PBEsol run on L12 Al₃Sc, Mn_Al defect (remark: it may have changed its form; not checked against measurements) finished: change in formation energy at -2% biaxial strain in the (001) plane in the most favourable orientation = -69 meV